Calculated properties

At the LDA on rescaled PBEsol geometries level, the (401) face of cubic RuAl (ruthenium aluminide) (Pm3̄m, cubic) (unreconstructed, vicinal to Al-ended (100), lowest-energy edge termination in PBEsol at midway chemical potentials, whose least coordinated atom is Al with 6 neighbours, with 0.5 more Al atoms per period than the crystal and its terraces would have) (remark: not checked against measurements) shows a work function Φ of 3.81 eV.

At the RPBE on r2SCAN+rVV10 geometries level, bare Ti(0001) shows a work function Φ of 4.31 eV.

At the r2SCAN+rVV10 on rescaled PBEsol geometries level, the (335) face of NiSi₂ (nickel disilicide) (CaF2 type, unreconstructed, vicinal of (111), intact Si-Ni-Si terrace layer, 2nd lowest-energy edge (PBEsol, midpoint μ), min. CN = 5 at Si, ΔN_Si = +1 per period vs. bulk + terraces) (remark: not checked against measurements) shows a work function Φ of 4.76 eV.

According to RPBE, Ir(111) under 3% of biaxial compression has a work function Φ of 5.35 eV.